Crystal & Symmetry & Method & Theoretical widest band gap in the vicinity of the Fermi level [eV] & Theoretical HOMO-LUMO energy gap ΔE$_{HL}$ [eV] & measured \\
\hline
ZnGeN$_{2}$ (zinc germanium dinitride) & R$\bar{3}$m & LDA & 0.656 & 0.656 & ZnGeN2 (orthorhombic, Pna21): band gap = 3.3 eV (direct) \\